First-principles data

At the LAK on r2SCAN geometries level, a Zn atom (bonded to 4 O; 2.72 Å from the defect) at an O vacancy holding one H (charge -1; as H on metal; the missing O was bonded to 1 In and 2 Zn; nearest metals Zn at 1.6 Å, Zn at 1.9 Å, In at 2.0 Å, Zn at 3.0 Å and Zn at 3.1 Å) in non-crystalline In–Ga–Zn oxide with [In]:[Ga]:[Zn] = 1:1:2 (remark: such values missed their lab check; a learned potential made the glass; it may ionize in a larger cell; metals trap two of the electrons, and in HSE06 such forms are almost never as stable as charge +1) shows a ⁶⁷Zn quadrupole coupling constant (C_Q) of -35.5 MHz. At the LAK on r2SCAN geometries level, a Zn atom (neighbours O at 1.89, 1.89 and 1.91 Å; nearest metal Ga at 2.99 Å; 2.59 Å from the defect) at an O vacancy (charge +2; the missing O was bonded to 2 In and 1 Zn; nearest metals In at 2.2 Å, In at 2.4 Å, Zn at 2.6 Å, Zn at 3.7 Å and Zn at 3.7 Å) in amorphous InGaZnO4 of low density (5.53 g/cm³) (remark: such values missed their lab check; a learned potential made the glass) shows a ⁶⁷Zn quadrupole coupling constant (C_Q) of 54.9 MHz and an asymmetry η_Q of the quadrupole coupling tensor of 0.03. According to HSE06 on r2SCAN geometries, a Zn atom (bonded to 4 O at 1.94 to 2.14 Å) in amorphous Ga-Zn oxide (Ga:Zn = 1:2) (defect-free, quenched sample 2) (remark: such values missed their lab check; a learned potential made the glass) has a ⁶⁷Zn quadrupole coupling constant (C_Q) of 26.1 MHz. At the DFT (r2SCAN) level, a Zn atom (bonded to 4 O; 2.87 Å from the defect) at an O vacancy holding one H (charge -1; as H on metal; the missing O was bonded to 1 In and 3 Zn; nearest metals Zn at 1.5 Å, Zn at 1.7 Å, Zn at 1.8 Å, Zn at 2.6 Å and Zn at 2.9 Å) in amorphous In-Zn oxide (In:Zn = 1:3) (remark: such values missed their lab check; a learned potential made the glass; metals trap two of the electrons, and in HSE06 such forms are almost never as stable as charge +1) shows a ⁶⁷Zn quadrupole coupling constant (C_Q) of -20.7 MHz and an asymmetry η_Q of the quadrupole coupling tensor of 0.88. According to HSE06 on r2SCAN geometries, a Zn atom (bonded to 4 O; 3.43 Å from the defect) at an O vacancy holding one H (charge -1; as H on metal; the missing O was bonded to 3 In; nearest metals In at 2.1 Å, In at 2.1 Å, In at 2.3 Å, In at 3.5 Å and Zn at 3.5 Å) in amorphous oxide of In and Zn in the atomic ratio 1:5 (remark: such values missed their lab check; a learned potential made the glass; it may ionize in a larger cell; metals trap two of the electrons, and in HSE06 such forms are almost never as stable as charge +1) has a ⁶⁷Zn quadrupole coupling constant (C_Q) of 29.9 MHz. According to HSE06 on r2SCAN geometries, a Zn atom (bonded to 5 O; to 4 O without the defect; 3.27 Å from the defect) at an O vacancy holding one H (charge -1; as H on metal; the missing O was bonded to 1 In, 1 Ga and 2 Zn; nearest metals Ga at 1.5 Å, In at 1.9 Å, Zn at 2.2 Å, In at 3.0 Å and In at 3.6 Å) in non-crystalline In–Ga–Zn oxide with [In]:[Ga]:[Zn] = 2:1:2 (remark: such values missed their lab check; a learned potential made the glass; metals trap two of the electrons, and in HSE06 such forms are almost never as stable as charge +1; the sign means little, as η is near 1) has a ⁶⁷Zn quadrupole coupling constant (C_Q) of 19.0 MHz. At the LAK on r2SCAN geometries level, a Zn atom (bonded to 4 O; 3.02 Å from the defect) at an O vacancy (charge +2; the missing O was bonded to 1 In, 1 Ga and 1 Zn; nearest metals In at 2.2 Å, Ga at 2.5 Å, Zn at 2.7 Å, Zn at 3.0 Å and Ga at 3.8 Å) in amorphous In-Ga-Zn oxide (In:Ga:Zn = 1:3:2) (remark: such values missed their lab check; a learned potential made the glass; includes a lasting rearrangement of the glass) shows a ⁶⁷Zn quadrupole coupling constant (C_Q) of 40.8 MHz. According to LAK on r2SCAN geometries, a Zn atom (bonded to 4 O; to 5 O without the defect; 2.26 Å from the defect) at an O vacancy holding one H (charge +1; as H on metal; the missing O was bonded to 3 In and 1 Zn; nearest metals In at 2.1 Å, In at 2.3 Å, Zn at 2.3 Å, In at 2.4 Å and Zn at 3.2 Å) in amorphous In-Ga-Zn oxide (In:Ga:Zn = 4:2:3) (remark: such values missed their lab check; a learned potential made the glass) has a ⁶⁷Zn quadrupole coupling constant (C_Q) of -24.2 MHz. According to LAK on r2SCAN geometries, a Zn atom (bonded to 5 O; 2.52 Å from the defect) at interstitial H (charge -1; as a hydroxyl; nearest metals Zn at 2.5 Å, Zn at 2.5 Å, Zn at 2.6 Å, In at 2.7 Å and In at 2.7 Å) in non-crystalline In–Ga–Zn oxide with [In]:[Ga]:[Zn] = 2:1:3 (remark: such values missed their lab check; a learned potential made the glass; metals trap two of the electrons, and in HSE06 such forms are almost never as stable as charge +1; includes a lasting rearrangement of the glass) has a ⁶⁷Zn quadrupole coupling constant (C_Q) of 14.2 MHz. According to DFT (r2SCAN), a Zn atom (bonded to 4 O; to 5 O without the defect; 2.29 Å from the defect) at an O vacancy (charge +2; the missing O was bonded to 1 In, 1 Ga and 2 Zn; nearest metals Zn at 2.0 Å, Zn at 2.3 Å, In at 2.6 Å, Ga at 2.9 Å and Ga at 3.2 Å) in non-crystalline In–Ga–Zn oxide with [In]:[Ga]:[Zn] = 5:1:3 (remark: such values missed their lab check; a learned potential made the glass; includes a lasting rearrangement of the glass) has a ⁶⁷Zn quadrupole coupling constant (C_Q) of 24.8 MHz and an asymmetry η_Q of the quadrupole coupling tensor of 0.55. According to DFT (r2SCAN), a Zn atom (bonded to 4 O; 3.50 Å from the defect) at an O vacancy (charge 0; the missing O was bonded to 1 In, 1 Ga and 1 Zn; nearest metals Ga at 1.4 Å, Zn at 1.5 Å, In at 2.8 Å, Ga at 3.3 Å and Zn at 3.5 Å) in amorphous In-Ga-Zn oxide (In:Ga:Zn = 1:1:4) (remark: such values missed their lab check; a learned potential made the glass; the sign means little, as η is near 1) has a ⁶⁷Zn quadrupole coupling constant (C_Q) of -17.1 MHz and an asymmetry η_Q of the quadrupole coupling tensor of 1. According to LAK on r2SCAN geometries, a Zn atom (bonded to 4 O; to 5 O without the defect; 1.91 Å from the defect) at an O vacancy (charge 0; the missing O was bonded to 1 In and 3 Zn; nearest metals Zn at 1.4 Å, Zn at 1.8 Å, Zn at 1.9 Å, In at 2.3 Å and Zn at 3.0 Å) in amorphous oxide of In and Zn in the atomic ratio 1:1 (remark: such values missed their lab check; a learned potential made the glass) has a ⁶⁷Zn quadrupole coupling constant (C_Q) of 6.6 MHz.